Simulation summary

r2SCAN with independent particles and HSE06's gap, where absorption reaches 1 per μm run on Cd2TiNbO6 (R-3) (remark: by direct transitions alone, 0.07 eV above the indirect gap) finished: threshold energy hν for an absorption coefficient of 1 per micron = 3.07 eV
r2SCAN with independent particles and HSE06's gap, where absorption reaches 1 per μm run on BAsO3 (Pna21), gap: HSE06, wavelength: 355, thickness: 500 (remark: by direct transitions alone, 0.03 eV above the indirect gap) finished: threshold energy hν for an absorption coefficient of 1 per micron = 6.33 eV
r2SCAN with independent particles and HSE06's gap, where absorption reaches 1 per μm run on Cr2O4F (C2/c), gap: HSE06, wavelength: 193, thickness: 500 finished: threshold energy hν for an absorption coefficient of 1 per micron = 3.10 eV
an independent-particle absorption spectrum (r2SCAN, shifted to G0W0's gap) run on aluminum antimonide (remark: by direct transitions alone, 0.50 eV above the indirect gap) finished: threshold energy hν for an absorption coefficient of 1 per micron = 2.50 eV
an independent-particle absorption spectrum (r2SCAN+rVV10, shifted to HSE06's gap) run on Ga8Sn3Te17 (Pm) (remark: by direct transitions alone, 0.38 eV above the indirect gap) finished: threshold energy hν for an absorption coefficient of 1 per micron = 1.03 eV
r2SCAN+rVV10 with independent particles and HSE06's gap, where absorption reaches 1 per μm run on potassium tritelluride (Pnma) (remark: by direct transitions alone, 0.54 eV above the indirect gap) finished: threshold energy hν for an absorption coefficient of 1 per micron = 1.80 eV
an independent-particle absorption spectrum (r2SCAN+rVV10, shifted to HSE06's gap) run on potassium pentaselenide (C2/m) (remark: by direct transitions alone, 0.41 eV above the indirect gap) finished: threshold energy hν for an absorption coefficient of 1 per micron = 1.77 eV
r2SCAN with independent particles and HSE06's gap, where absorption reaches 1 per μm run on ZnGe4Se5 (R3m) (remark: by direct transitions alone, 0.44 eV above the indirect gap) finished: threshold energy hν for an absorption coefficient of 1 per micron = 1.40 eV
an independent-particle absorption spectrum (r2SCAN, shifted to HSE06's gap) run on K3BaYZrSb4 (P1) finished: threshold energy hν for an absorption coefficient of 1 per micron = 1.35 eV, independent-particle birefringence Δn in the long-wavelength limit = 0.393, polarization-dependent absorption edge shift = 0.50 eV, static refractive index in the independent-particle approximation = 2.70, ion-clamped dielectric constant within the independent-particle approximation (IPA) = 7.27, theoretical maximum solar cell efficiency for a film 100 nm thick = 21.9 %
r2SCAN+rVV10 with independent particles and r2SCAN+rVV10's gap, where absorption reaches 1 per μm run on K18Pr16Se3S32 (P2), gap: own, wavelength: 589, thickness: 500 (remark: by direct transitions alone, 0.84 eV above the indirect gap) finished: threshold energy hν for an absorption coefficient of 1 per micron = 1.84 eV
r2SCAN with independent particles and HSE06's gap, where absorption reaches 1 per μm run on IrAlSi6 (R-3), gap: HSE06, wavelength: 633, thickness: 500 (remark: by direct transitions alone, 0.64 eV above the indirect gap) finished: threshold energy hν for an absorption coefficient of 1 per micron = 1.54 eV
r2SCAN+U with independent particles and r2SCAN+U's gap, where absorption reaches 1 per μm run on Ti3O4 (C2/m) (remark: by direct transitions alone, 0.48 eV above the indirect gap) finished: threshold energy hν for an absorption coefficient of 1 per micron = 1.03 eV
r2SCAN with independent particles and HSE06's gap, where absorption reaches 1 per μm run on CoOs2As6 (P-1), gap: HSE06, wavelength: 248, thickness: 500 (remark: by direct transitions alone, 0.29 eV above the indirect gap) finished: threshold energy hν for an absorption coefficient of 1 per micron = 1.37 eV
r2SCAN+U with independent particles and r2SCAN+U's gap, where absorption reaches 1 per μm run on WMo2O6 (P42/mnm) (remark: by direct transitions alone, 0.43 eV above the indirect gap) finished: threshold energy hν for an absorption coefficient of 1 per micron = 1.94 eV
r2SCAN with independent particles and HSE06's gap, where absorption reaches 1 per μm run on CsHgScSe3 (P3m1), gap: HSE06, wavelength: 2000, thickness: 500 finished: threshold energy hν for an absorption coefficient of 1 per micron = 1.93 eV
r2SCAN with independent particles and G0W0's gap, where absorption reaches 1 per μm run on lithium niobite (LiNbO2), gap: G0W0, wavelength: 1550, thickness: 500 finished: threshold energy hν for an absorption coefficient of 1 per micron = 2.44 eV
an independent-particle absorption spectrum (r2SCAN, shifted to HSE06's gap) run on SrSb4Te6I2 (C2221) (remark: by direct transitions alone, 0.18 eV above the indirect gap) finished: threshold energy hν for an absorption coefficient of 1 per micron = 1.31 eV
r2SCAN with independent particles and HSE06's gap, where absorption reaches 1 per μm run on YAu8Sc7S16 (Pm), gap: HSE06, wavelength: 589, thickness: 500 (remark: by direct transitions alone, 0.27 eV above the indirect gap) finished: threshold energy hν for an absorption coefficient of 1 per micron = 2.66 eV
r2SCAN with independent particles and HSE06's gap, where absorption reaches 1 per μm run on Hg2TaNbO6 (P3) (remark: by direct transitions alone, 0.36 eV above the indirect gap) finished: threshold energy hν for an absorption coefficient of 1 per micron = 3.60 eV
r2SCAN with independent particles and HSE06's gap, where absorption reaches 1 per μm run on MgCd3Si4P8 (Cc), gap: HSE06, wavelength: 589, thickness: 500 (remark: by direct transitions alone, 0.46 eV above the indirect gap) finished: threshold energy hν for an absorption coefficient of 1 per micron = 2.86 eV
r2SCAN with independent particles and HSE06's gap, where absorption reaches 1 per μm run on Pb6Lu2O9 (Cccm) (remark: by direct transitions alone, 0.17 eV above the indirect gap) finished: threshold energy hν for an absorption coefficient of 1 per micron = 2.88 eV
r2SCAN with independent particles and G0W0's gap, where absorption reaches 1 per μm run on AlMoO4 (C2/m) (remark: by direct transitions alone, 0.18 eV above the indirect gap) finished: threshold energy hν for an absorption coefficient of 1 per micron = 2.48 eV
r2SCAN+U with independent particles and r2SCAN+U's gap, where absorption reaches 1 per μm run on FeMoO3 (P-1) finished: threshold energy hν for an absorption coefficient of 1 per micron = 1.07 eV
an independent-particle absorption spectrum (r2SCAN+rVV10, shifted to HSE06's gap) run on Tl4RaSe7 (Pmn21) (remark: by direct transitions alone, 0.19 eV above the indirect gap) finished: threshold energy hν for an absorption coefficient of 1 per micron = 1.13 eV